Computed values

Task: estimate the ωB97X-D3(BJ) result for the product complex of the gas-phase ligand exchange BHBr2 + AlH3 → BH2Br + AlH2Br (singlet).
Answer: B–Br distance (bond broken in the reaction) 3.87 Å, Mayer bond order of the B–Br bond broken in the reaction 0.00, Al–H distance (bond broken in the reaction) 3.11 Å, Mayer bond order of the Al–H bond broken in the reaction 0.00, d(B–H) for the bond formed by the reaction 1.19 Å and Mayer bond order of the B–H bond formed in the reaction 0.99

Q: What does ωB97X-D3(BJ) give for the reactant complex of the gas-phase ligand exchange BHBr2 + BH3 → BH2Br + BH2Br (total electron spin 0)?
A: The B–Br distance (bond broken in the reaction) is 1.93 Å, the Mayer bond order of the B–Br bond broken in the reaction is 1.29, the B–H distance (bond broken in the reaction) is 1.31 Å, the Mayer bond order of the B–H bond broken in the reaction is 0.47, the d(B–H) for the bond formed by the reaction is 1.34 Å and the Mayer bond order of the B–H bond formed in the reaction is 0.47.